Computed values

PBEsol predicts that Cs2TeAt6 (I4/m) (fixed Rb2TeAt6 cell) has a calculated energy gap of 0.78 eV.